Calculated properties

## Cd2Hg2ZnSe5 (R3m, #160), +2.4% biaxial strain in (10-10), no Poisson relaxation
PET-OMat-S (machine-learned potential) results
lowest optical phonon at the zone centre (negative if imaginary): 21.95 cm⁻¹

## MgScPtCu (F-43m, #216)
optPBE-vdW results
lowest optical phonon at the zone centre (negative if imaginary): 89.94 cm⁻¹

## Sn2Ge3C (P3m1, #156), +1.2% (10-10) biaxial strain
MACE-MPA-0 (machine-learned potential) results
lowest optical phonon at the zone centre (negative if imaginary): 42.93 cm⁻¹

## stannite BeCu2SnSe4 (I-42m, #121)
r2SCAN meta-GGA results
lowest optical phonon at the zone centre (negative if imaginary): 66.68 cm⁻¹
lattice thermal conductivity along the c axis at 300 K: 6.053 W/(m K)

## Ti2AlC (R-3m), -1% biaxial strain in the (11-20) plane
r2SCAN meta-GGA results
lowest optical phonon at the zone centre (negative if imaginary): 188.0 cm⁻¹

## InGeS3 (C2/m, #12), -3% (001) biaxial strain
rVV10 results
remark: doubtful: this method may have relaxed the cell to another structure than the given one
lowest optical phonon at the zone centre (negative if imaginary): 34.61 cm⁻¹

## 3R-niobium disulfide, shear strain of +0.75% between the [11-20] and [1-100] directions
r²SCAN+D3(BJ) results
lowest optical phonon at the zone centre (negative if imaginary): 219.1 cm⁻¹

## Mn (R-3m)
DFT-LDA results
lowest optical phonon at the zone centre (negative if imaginary): 134.2 cm⁻¹